Simulation summary

r²SCAN predicts that a (11-20)-oriented surface of rhombohedral KOsF6 [R-3] (film thickness 11.3 Å) has a mean distance to the nearest neighbour of 2.009 Å, a distance between the film's outermost nuclei of 10.42 Å and a shortest distance between two atoms of 1.888 Å.
r2SCAN+SOC predicts that hexagonal Ti6SnSb2 [P-62m] (remark: doubtful: it includes the strain energy of another functional's geometry) has a formation energy of -0.43 eV per atom.
PET-OMat-S (machine-learned potential) predicts that orthorhombic Na4C4P3N [Fmm2] (remark: doubtful: the cell and its end members may not have kept one structure) has an energy of mixing from NaCN and NaCP in the Pmmn structure of 43.14 meV/atom.
When undoped BaCrO4 (Pnma) is measured, the band gap is 2.6 eV. TPSSh predicts that Cs incorporated on the Ba sublattice in tetragonal BaCrO4 [I4_1/amd] (substituted fraction x = 1/6) (remark: doubtful) has a calculated widest gap near the Fermi level of 2.848 eV, a net spin moment of the cell of 1 μB and a largest spin moment on one atom of 0.137 μB.
HSEsol predicts that the (100) surface of CaCo2Si2 [I4/mmm] (9.6 Å film) (remark: doubtful: it includes the strain energy of another functional's geometry) has a surface energy of 2.21 J/m².
PET-MAD-S 1.6 (machine-learned potential) gives a neutral Ti vacancy in TiPdZn2 [F-43m] (32-atom cell, from the pure elements) a formation energy of 0.79 eV.
PBEsol predicts that In incorporated on the Ga sublattice in orthorhombic Mg6ZnGa [Amm2] (substituted fraction x = 1/8) has a substitution energy of -0.04 eV.
r²SCAN predicts that the (110) surface of TiIrZn2 [F-43m] (10.8 Å film) (remark: doubtful: the cell's symmetry or starting geometry may have kept it from a lower structure) has a work function of 4.46 eV.